Simulation summary

At the r²SCAN level, monoclinic silver(II) fluoride [#15] shows a net magnetic moment of 0.00 μB per atom.
According to r²SCAN, TiNiB [Pnma] has a net magnetic moment of 0.13 μB per atom.
At the r2SCAN+U+rVV10 level, LiVCl3 [R-3] shows a net magnetic moment of 0.00 μB per atom.
At the r2SCAN+rVV10 level, ThCr2Si2-type Zn2BaAs2 shows a net magnetic moment of 0.00 μB per atom.
At the r²SCAN level, triclinic ReCrLa2O8 [#2] shows a net magnetic moment of 0.00 μB per atom.
At the r2SCAN+rVV10 level, tetragonal TaCs2NF4 [#99] shows a net magnetic moment of 0.00 μB per atom.
At the r²SCAN level, Cr2VSe4 [C2/m] shows a net magnetic moment of 0.00 μB per atom.
According to r²SCAN, cubic WSc3O6 [#206] has a net magnetic moment of 0.00 μB per atom.
At the r2SCAN+U level, rhombohedral Fe2Pb3Sr3O12 [#146] shows a net magnetic moment of 0.00 μB per atom.
At the r2SCAN+rVV10 level, orthorhombic Pt3Rb2Te4 [#70] shows a net magnetic moment of 0.00 μB per atom.
According to HSEsol, K2NiF4-type cesium tetrachlorocadmate has a net magnetic moment of 0.00 μB per atom.
At the r²SCAN level, tetragonal Rh5Fe3 [#123] shows a net magnetic moment of 0.00 μB per atom.
According to r²SCAN, rhombohedral mercury(II) orthoborate [#167] has a net magnetic moment of 0.00 μB per atom.
According to r2SCAN+rVV10, triclinic La3CO2I3 [#2] has a net magnetic moment of 0.00 μB per atom.
At the r2SCAN+U level, triclinic iron(II) molybdate [#2] shows a net magnetic moment of 0.00 μB per atom.
According to GGA-PBE, cubic ZnCo3 [#221] has a net magnetic moment of 1.19 μB per atom.
According to r2SCAN+rVV10, tetragonal CrSrP [#129] has a net magnetic moment of 0.00 μB per atom.
According to r2SCANh, rhombohedral TlFeC2O6 [#148] has a net magnetic moment of 0.00 μB per atom.
According to r²SCAN, monoclinic AlMgNaF6 [#7] has a net magnetic moment of 0.00 μB per atom.
At the GGA-PBE level, cubic ReBa2NaO6 [#225] shows a net magnetic moment of 0.00 μB per atom.
At the r²SCAN level, monoclinic IrCu2Na2O6 [#12] shows a net magnetic moment of 0.00 μB per atom.
At the r²SCAN level, ZrCu4Al [F-43m] shows a net magnetic moment of 0.00 μB per atom.
At the GGA-PBE level, rhombohedral SmKS2 [#166] (remark: 4f moments left out) shows a net magnetic moment of 0.00 μB per atom.
At the r2SCAN+rVV10 level, ZnBe2MoN4 [I-4] shows a net magnetic moment of 0.00 μB per atom.